Computed values

Calculations on Ag₄(SO₄)Te (space group P2₁3, No. 198) with r²SCAN shifted to the HSE06 gap yield a static index of refraction (electronic only) of 2.48, a high-frequency dielectric constant of 6.16, a n at 589 nm of 2.86, a direct absorption edge (α = 1 μm⁻¹) of 1.95 eV, a calculated absorption threshold measured from the band-gap energy of 0.13 eV and a direct absorption edge (α = 10 μm⁻¹) of 2.63 eV.
With r²SCAN+rVV10, we obtain for MnSbSe₂ (space group P2₁/m, No. 11) a DOS at EF of 0.31 per eV per atom.
With r²SCAN shifted to the HSE06 gap, we obtain for ZnGaAlSe₄ (space group I4̄, No. 82) an index of refraction at 589 nm for light polarized perpendicular to the c-axis of 2.62 and a refractive index for 589 nm light polarised parallel to the c-axis of 2.63.
Calculations on barium zinc pyrophosphate (space group P1̄, No. 2) with GW (G0W0 from r²SCAN) yield a calculated direct gap Eg^dir of 7.88 eV, a Z factor at the valence band edge of 0.80, a quasiparticle residue at the bottom of the conduction band of 0.86, a bandgap calculated with spin–orbit coupling (SOC) of 7.88 eV and a calculated Eg^dir (with SOC) of 7.88 eV.
Calculations on Ac₂UNpO₈ (space group P1̄, No. 2) with r²SCAN yield an effective valence band density of states (300 K) of 1.3e+21 cm⁻³, an energy offset ΔE to the next same-spin valence band of 0.47 eV and an energy offset to the valence-band maximum of the other spin channel of 1.84 eV.
Calculations on LaAuTe₂ (space group Pbcm, No. 57) with r²SCAN+rVV10 yield a formation energy of -1.2 eV per atom.
Calculations on CsHgIn₂Br₈ (space group R3̄, No. 148) with r²SCAN+rVV10 yield a formation energy relative to the convex hull of 111 meV atom⁻¹, an energy of cohesion of 2.57 eV per atom, a ρ of 4.72 g/cm³ and a formation energy E_f calculated with spin–orbit coupling (SOC) of -1.009 eV per atom.
Calculations on Pd2VTe6 (space group C2/m) with r²SCAN+rVV10 yield a formation energy of -0.4 eV per atom.